According to HSE06+BSE, a sheet of SnPtS2Se2 in C2/m (1 layer) has a binding energy of the lowest direct exciton of 0.678 eV and an energy of the lowest bright exciton of 1.849 eV.

At the G0W0+BSE level, orthorhombic Cs1 I1 O3 in Pmn21 shows a binding energy of the lowest direct exciton of 0.837 eV, an energy of the lowest bright exciton of 4.604 eV and a refractive index at 589 nm with excitons of 1.836.

At the HSE06+BSE level, the (110) surface of B1 SrS (8.4 Å film) shows a binding energy of the lowest direct exciton of 0.916 eV and an energy of the lowest bright exciton of 2.199 eV.

According to G0W0+BSE, an atomically thin sheet of rhombohedral I2 Sr1 in R-3m (1 layer) has a binding energy of the lowest direct exciton of 1.645 eV and an energy of the lowest bright exciton of 5.899 eV.

At the HSE06+BSE level, an atomically thin sheet of monoclinic Ga2 Se1 Te1 in C2/m (1 layer) shows a binding energy of the lowest direct exciton of 0.529 eV and an energy of the lowest bright exciton of 1.943 eV.

According to HSE06+BSE, corundum-type Mg4Nb2O9 has a binding energy of the lowest direct exciton of 1.018 eV, an energy of the lowest bright exciton of 4.544 eV and a refractive index at 589 nm with excitons of 2.065.

According to HSE06+BSE, an atomically thin sheet of rhombohedral Cd1 I2 in R-3m (1 layer) has a binding energy of the lowest direct exciton of 1.140 eV and an energy of the lowest bright exciton of 2.965 eV.

At the HSE06+BSE level, an atomically thin sheet of monoclinic Hf2 S4 Se2 Zr1 in C2 (1 layer) shows a binding energy of the lowest direct exciton of 0.695 eV and an energy of the lowest bright exciton of 1.662 eV.

According to HSE06+BSE, the (010) surface of monoclinic Al2 O3 in P21/c (6.0 Å film) has a binding energy of the lowest direct exciton of 1.671 eV and an energy of the lowest bright exciton of 3.945 eV.

At the G0W0+BSE level, orthorhombic La2 S3 Se1 in Imm2 (remark: doubtful) shows a binding energy of the lowest direct exciton of 0.303 eV and a refractive index at 589 nm with excitons of 2.528.

According to HSE06+BSE, trigonal F2 O6 P2 Te1 in P-3 has a binding energy of the lowest direct exciton of 0.912 eV, an energy of the lowest bright exciton of 4.226 eV and a refractive index at 589 nm with excitons of 1.918.

At the HSE06+BSE level, an atomically thin sheet of monoclinic I2 S1 Sb2 Se1 in Pm (1 layer) shows a binding energy of the lowest direct exciton of 0.682 eV and an energy of the lowest bright exciton of 1.683 eV.

At the HSE06+BSE level, a sheet of Re2SSeTe2 in P-1 (1 layer) shows a binding energy of the lowest direct exciton of 0.566 eV and an energy of the lowest bright exciton of 1.290 eV.

At the G0W0+BSE level, hexagonal O2 Ti1 in P63/mmc shows a binding energy of the lowest direct exciton of 1.073 eV, an energy of the lowest bright exciton of 5.327 eV and a refractive index at 589 nm with excitons of 1.788. Experiment gives O2 Ti1 (anatase, I41/amd) a refractive index of 2.554 (at 589 nm). Experiment gives O2 Ti1 (rutile, P42/mnm) an exciton binding energy of 6 meV, or 0.006 eV.

According to HSE06+BSE, cubic Mg1 O2 in Pa-3 has a binding energy of the lowest direct exciton of 3.404 eV, an energy of the lowest bright exciton of 5.699 eV and a refractive index at 589 nm with excitons of 1.729.

At the HSE06+BSE level, orthorhombic Hf1 O2 in Pbcn shows a binding energy of the lowest direct exciton of 0.635 eV, an energy of the lowest bright exciton of 5.796 eV and a refractive index at 589 nm with excitons of 2.103. In the lab, Hf1 O2 (phase not stated) shows a refractive index of 1.95 (infrared).

At the HSE06+BSE level, the (010) surface of orthorhombic Cd1 S1 in Pmmn (6.4 Å film) shows a binding energy of the lowest direct exciton of 0.818 eV and an energy of the lowest bright exciton of 1.841 eV.

According to HSE06+BSE, the (100) surface of MgZnSe2 in Pmn21 (4.1 Å film) has a binding energy of the lowest direct exciton of 1.266 eV and an energy of the lowest bright exciton of 2.487 eV.

According to G0W0+BSE, an atomically thin sheet of trigonal Al1 As1 S1 Si1 in P3m1 (2 layers) has a binding energy of the lowest direct exciton of 0.329 eV and an energy of the lowest bright exciton of 2.826 eV.

According to G0W0+BSE, CuBC4N4 in P-43m has a binding energy of the lowest direct exciton of 1.597 eV, an energy of the lowest bright exciton of 3.622 eV, an onset of strong absorption (10 per μm) of 3.497 eV, a reflectance at 589 nm of 9.665 % and a refractive index at 589 nm of 1.902.

At the HSE06+BSE level, the (0001) surface of In2Se in P63/mmc (5.6 Å film) shows a binding energy of the lowest direct exciton of 0.538 eV.

According to HSE06+BSE, a (100) slab of Au1 Cu1 Rb2 Te2 (about 8 Å thick (on the ordered crystal's own axes)) has a binding energy of the lowest direct exciton of 0.944 eV and an energy of the lowest bright exciton of 1.238 eV.

According to G0W0+BSE, an atomically thin sheet of PbFCl-type PbFI (1 layer) has a binding energy of the lowest direct exciton of 0.741 eV and an energy of the lowest bright exciton of 3.822 eV.

According to HSE06+BSE, the (001) surface of tetragonal As2 Zn1 in P43212 (4.8 Å film) has a binding energy of the lowest direct exciton of 0.790 eV and an energy of the lowest bright exciton of 1.521 eV.